{"formula": "amorphous InGaZnO4 of low density (4.75 g/cm³)", "case": "In atom (neighbours O at 2.08, 2.09, 2.11 and 2.12 Å; H at 2.00 Å; nearest metal Zn at 3.13 Å; 2.0 Å from the defect) at an O vacancy holding two H (charge +1; as two H on metals; the missing O was bonded to 2 In and 1 Ga; nearest metals Ga at 1.7 Å, In at 2.0 Å, In at 2.4 Å, Ga at 3.3 Å and Zn at 3.9 Å)", "xc": "r²SCAN", "remark": "a learned potential made the glass; the structure isn't a minimum in HSE06; this method's Ga and In couplings were 30 to 70% too small in two measured radicals; the isotropic part lacks core polarization; this form is never the stable one in HSE06", "isotropic part of the ¹¹⁵In hyperfine tensor [MHz]": -59.9, "principal hyperfine parameter Aii of ¹¹⁵In (smallest in magnitude) [MHz]": -59.0, "¹¹⁵In hyperfine interaction along the principal axis of second-strongest coupling [MHz]": -59.9, "strongest principal hyperfine coupling to the indium-115 nucleus [MHz]": -60.7}
{"formula": "a-InGaZnO (In:Ga:Zn = 1:1:2)", "case": "In atom (neighbours O at 2.05, 2.15, 2.15, 2.26, 2.31 and 2.36 Å; nearest metal Zn at 3.02 Å; 5.19 Å from the defect) at an O vacancy (charge +1; the missing O was bonded to 1 In and 2 Zn; nearest metals Zn at 1.9 Å, In at 2.0 Å, Zn at 2.4 Å, Zn at 2.8 Å and In at 3.4 Å)", "xc": "HSE06 on r2SCAN geometries", "remark": "not checked against measurements; a learned potential made the glass; this method's Ga and In couplings were 30 to 70% too small in two measured radicals; the isotropic part lacks core polarization; this form is never the stable one in HSE06", "isotropic part of the ¹¹⁵In hyperfine tensor [MHz]": 131, "principal hyperfine parameter Aii of ¹¹⁵In (smallest in magnitude) [MHz]": 128, "¹¹⁵In hyperfine interaction along the principal axis of second-strongest coupling [MHz]": 128, "strongest principal hyperfine coupling to the indium-115 nucleus [MHz]": 136}
{"formula": "a-InGaZnO (In:Ga:Zn = 2:1:2)", "case": "In atom (neighbours O at 2.09, 2.18, 2.20, 2.20 and 2.22 Å; nearest metal Zn at 3.05 Å; 4.85 Å from the defect) at an O vacancy (charge +1; the missing O was bonded to 2 In and 2 Zn; nearest metals Zn at 1.8 Å, Zn at 1.9 Å, In at 2.2 Å, In at 2.6 Å and Ga at 3.3 Å)", "xc": "r²SCAN", "remark": "not checked against measurements; a learned potential made the glass; it may ionize in a larger cell; this method's Ga and In couplings were 30 to 70% too small in two measured radicals; the isotropic part lacks core polarization; this form is never the stable one in HSE06", "isotropic part of the ¹¹⁵In hyperfine tensor [MHz]": 89.2, "principal hyperfine parameter Aii of ¹¹⁵In (smallest in magnitude) [MHz]": 88.4, "¹¹⁵In hyperfine interaction along the principal axis of second-strongest coupling [MHz]": 88.7, "strongest principal hyperfine coupling to the indium-115 nucleus [MHz]": 90.4}
{"formula": "a-InGaZnO (In:Ga:Zn = 2:3:1)", "case": "In atom (neighbours O at 2.02, 2.06, 2.07 and 2.09 Å; nearest metal In at 3.19 Å; 2.45 Å from the defect) at an O vacancy (charge +1; the missing O was bonded to 2 In and 2 Ga; nearest metals Ga at 1.8 Å, Ga at 2.1 Å, In at 2.2 Å, In at 2.5 Å and Zn at 3.3 Å)", "xc": "HSE06 on r2SCAN geometries", "remark": "not checked against measurements; a learned potential made the glass; this method's Ga and In couplings were 30 to 70% too small in two measured radicals; the isotropic part lacks core polarization; this form is never the stable one in HSE06", "isotropic part of the ¹¹⁵In hyperfine tensor [MHz]": 185, "principal hyperfine parameter Aii of ¹¹⁵In (smallest in magnitude) [MHz]": 173, "¹¹⁵In hyperfine interaction along the principal axis of second-strongest coupling [MHz]": 175, "strongest principal hyperfine coupling to the indium-115 nucleus [MHz]": 207}